First-principles data

Co2SiGe2 [P-3m1, no. 164] was studied in SevenNet-l3i5 (machine-learned potential) (remark: without LO-TO splitting), where its maximum zone-center phonon frequency (no LO-TO splitting) equals 311 1/cm.

Within GFN1-xTB (tight binding), ordered AlP0.75As0.25 [Amm2, no. 38] (remark: without LO-TO splitting) is found to have a maximum zone-center phonon frequency (no LO-TO splitting) of 385 1/cm.

Within r²SCAN+rVV10, SnC2N2S2 [P-1, no. 2] (remark: without LO-TO splitting) is found to have a maximum zone-center phonon frequency (no LO-TO splitting) of 2147 1/cm.

the Nb-V compound Nb8V [I4/mmm, no. 139] was studied in PBEsol (remark: without LO-TO splitting), where its maximum zone-center phonon frequency (no LO-TO splitting) equals 203 1/cm.

Within GFN1-xTB (tight binding), SnCGeSi5 [Pmm2, no. 25] (remark: without LO-TO splitting) is found to have a maximum zone-center phonon frequency (no LO-TO splitting) of 600 1/cm.

Within r²SCAN+D3(BJ), AgHS [Aem2] (-1.5% biaxial strain in the (100) plane) (remark: doubtful: it relaxed to a cell whose proportions differ from the given one's by over 8%; without LO-TO splitting) is found to have a maximum zone-center phonon frequency (no LO-TO splitting) of 2427 1/cm.

Within PBEsol, the Ta-Ru-Pt-Ni compound TaRuPtNi [Pmmm, no. 47] (remark: without LO-TO splitting) is found to have a maximum zone-center phonon frequency (no LO-TO splitting) of 228 1/cm.

PtS (platinum sulfide) [P42/m, no. 84] (under biaxial strain of -1.5% in the (001) plane) was studied in GFN1-xTB (tight binding) (remark: without LO-TO splitting), where its maximum zone-center phonon frequency (no LO-TO splitting) equals 378 1/cm.

Mg2Cd3S3Te2 [R3m] (+1.6% uniaxial strain along [11-20], other dimensions held) was studied in PET-OMat-S+D3(BJ) (machine-learned potential) (remark: without LO-TO splitting), where its maximum zone-center phonon frequency (no LO-TO splitting) equals 364 1/cm.

Within r2SCAN, the Ti-Pt-In compound TiPt2In [Fm-3m, no. 225] (remark: without LO-TO splitting) is found to have a maximum zone-center phonon frequency (no LO-TO splitting) of 183 1/cm.

Within SevenNet-l3i5 (machine-learned potential), the Pt-Cu compound Pt2Cu3 [R-3m, no. 166] (under biaxial strain of +1.2% in the (0001) plane) (remark: without LO-TO splitting) is found to have a maximum zone-center phonon frequency (no LO-TO splitting) of 253 1/cm.

Within PBEsol+D3, AsSeCl [P3m1, no. 156] (remark: without LO-TO splitting) is found to have a maximum zone-center phonon frequency (no LO-TO splitting) of 281 1/cm.

Sn6S5Se [P-3m1, no. 164] (constrained to the Pb6S5Se lattice) was studied in PBEsol (remark: without LO-TO splitting), where its maximum zone-center phonon frequency (no LO-TO splitting) equals 205 1/cm.

SnPtS2Te2 [P2/m, no. 10] was studied in rVV10 (remark: doubtful: it relaxed to a cell whose proportions differ from the given one's by over 8%; without LO-TO splitting), where its maximum zone-center phonon frequency (no LO-TO splitting) equals 278 1/cm.

Within HSE06, Cd3ZnS2Te2 [P3m1] (at 1.5 GPa) (remark: without LO-TO splitting) is found to have a maximum zone-center phonon frequency (no LO-TO splitting) of 316 1/cm.

SrMn2Sb2 (strontium manganese antimonide) [P-3m1, no. 164] (under biaxial strain of +1% in the (0001) plane) was studied in SevenNet-l3i5 (machine-learned potential) (remark: not the ground state; without LO-TO splitting), where its maximum zone-center phonon frequency (no LO-TO splitting) equals 128 1/cm.